DFT results

Formula & Symmetry & System & Method & Remark & Result \\
\hline
tetragonal Cd1 Cl2 F2 Rb2 & I4/mmm & at a pressure of 6 GPa & DD-RSH-CAM+SOC & - & theoretical bandgap energy 8.2 eV \\
In4AlP5 & Imm2 & - & DFT-LDA & - & volume per atom 24 Å³ per atom \\
orthorhombic S1 Se1 Si1 & Ima2 & - & HSE06+D3(BJ) & - & theoretical minimum direct band gap 3.545 eV \\
CuGe2Sb2As & Cm & - & r2SCAN+SOC & - & DOS within ~0.4 eV of E$_F$ 0.107 states/eV per atom \\
tetragonal Ga1 Ir1 Mn1 & I4mm & - & DFT (PBEsol) & not the ground state & density 13.56 g/cc; ⟨d$_{NN}$⟩ 2.543 Å; a-axis lattice constant 2.716 Å; unit-cell parameter c 10.52 Å; average distance from the Ir site to its 14 nearest neighbors 2.767 Å \\
HgZn4STe4 & R3m & +0.5% uniaxial strain along [1-100] & r2SCAN meta-GGA & - & E(ε) − E(0) 0.124 meV atom⁻¹; uniaxial stress (tension positive) 0.282 GPa \\
tetragonal Ru5 Si4 Ta1 & P4/mmm & - & optB88-vdW & - & volume per atom 13 Å³ per atom \\
tetragonal Cu4 Fe1 S4 & I-42m & ε_[001] = +1%, uniaxial & r2SCAN meta-GGA & - & net spin moment 0.4 μB/atom \\
cubic Li1 Pt1 Ta1 Zn1 & F-43m & - & DFT (PBEsol) & - & volume per atom 14 Å³ per atom \\
Ti2Ni & I4/mmm & - & HSE06 hybrid DFT & without LO-TO splitting & top zone-centre optical mode 344 cm⁻¹ \\
rhombohedral Al1 Pt1 Sr2 & R3m & - & optB88-vdW & - & formation energy from the elements -0.7 eV/atom \\
orthorhombic Ag1 La1 Pd2 Pt2 & Imm2 & - & HSE06 hybrid DFT & - & DOS within ~0.2 eV of E$_F$ 0.595 states/eV per atom \\
VRu2Zn & P4/mmm & -1% uniaxial strain along [110] & HSE03 & - & DOS within ~0.2 eV of E$_F$ 0.520 states/eV per atom; mean carrier speed at the Fermi energy 4.371 10⁵ m/s; E(ε) − E(0) 1.287 meV atom⁻¹; uniaxial stress (tension positive) -3.151 GPa \\
Ga2Al3PSb4 & R3m & - & MACE-MPA-0 (machine-learned potential) & without LO-TO splitting & top zone-centre optical mode 386 cm⁻¹ \\
rhombohedral Cd1 Mg1 Te4 Zn2 & R3m & - & DFT (PBEsol) & - & volume per atom 31 Å³ per atom \\
orthorhombic Co1 Ge1 Ni1 Si1 & Pmn2$_1$ & at the lattice parameters of IrNiGeSi & SCAN & doubtful & DOS within ~0.2 eV of E$_F$ 0.287 states/eV per atom \\